First-principles data

| crystal | case | theory | remark | result |
|---|---|---|---|---|
| Mg diffusion along the Ir(111)/O-terminated α-quartz SiO2(0001) coincidence interface | near-coincidence 13:4 cell, rotated through 13.9°, SiO2 layer under -0.4% and -0.4% in-plane strain | DFT (PBEsol) | the same calculation in r2SCAN missed its lab check; an idealized interface; may depend on the cell's width; metastable, as the host can rebuild around the defect; the defect probably lies lower away from the interface | segregation energy, E_seg, with respect to the most stable bulk site in Ir (negative for attraction) -2.93 eV |
| F at the grain boundary of a Σ5 (001) twist bicrystal of fcc Ir | 1.35 at/nm² of solute | DFT (PBEsol) | the same calculation in r2SCAN missed its lab check | segregation energy at the most stable site, relative to the most stable site in bulk Ir (negative = bound) -1.52 eV |